compound, symmetry, functional, formation energy per atom [eV/atom]
La2MgIn2, P4/mbm, r2SCAN, -0.53